Simulation summary

## monoclinic Ca1 Mn5 O18 Y6 (No. 4)
r2SCAN+U results
theoretical density: 5.43 g/cm³
E_compound − E_competing phases: 31 meV per atom

## orthorhombic Cu3 La2 N6 O6 Sr10 (No. 71)
r2SCAN meta-GGA results
theoretical density: 5.29 g/cm³
E_compound − E_competing phases: 18 meV per atom
cohesive energy per atom: 4.85 eV atom⁻¹
DOS(E_F): 0.24 per eV per atom

## L12 Pd3Au (No. 221)
r2SCAN meta-GGA results
theoretical density: 13.74 g/cm³
E_compound − E_competing phases: -1 meV per atom
cohesive energy per atom: 3.97 eV atom⁻¹
DOS(E_F): 1.01 per eV per atom

## YNiAl (Pnma)
DFT (PBEsol) results
theoretical density: 5.49 g/cm³
E_compound − E_competing phases: -14 meV per atom
DOS(E_F): 0.56 per eV per atom

## monoclinic Ag7 F48 Mn1 Si1 V7 (No. 12)
r2SCAN meta-GGA results
theoretical density: 3.76 g/cm³
E_compound − E_competing phases: 14 meV per atom
cohesive energy per atom: 4.24 eV atom⁻¹

## Sr3HfGe2O9 (P-3m1)
r2SCAN meta-GGA results
theoretical density: 6.80 g/cm³
E_compound − E_competing phases: 36 meV per atom
cohesive energy per atom: 5.87 eV atom⁻¹

## tetragonal Ba1 Sb1 Tc3 Zr4 (No. 139)
r2SCAN meta-GGA results
theoretical density: 7.32 g/cm³
E_compound − E_competing phases: 8 meV per atom
cohesive energy per atom: 5.71 eV atom⁻¹
DOS(E_F): 0.55 per eV per atom

## CaSc2ThHfN5 (Cm)
r2SCAN meta-GGA results
theoretical density: 7.63 g/cm³
E_compound − E_competing phases: 117 meV per atom
cohesive energy per atom: 6.49 eV atom⁻¹
DOS(E_F): 0.16 per eV per atom